Compound & System & Functional & Remark & Specific resistance added to the clean boundary's [fΩ m²] & Specific resistance [fΩ m²] & Mean electron reflection probability [%] & Landauer conductance per area [×10¹⁵ S/m²] \\
\hline
Mo impurity at the hcp Ru (11-22)[1-100] symmetric tilt GB & substituting for Ru, 4.23 solute atoms per nm² & r2SCAN + Landauer transport & this method missed its lab check on pure metals' clean boundaries; may not be converged & 0.116 & 0.508 & 46.1 & 0.9064 \\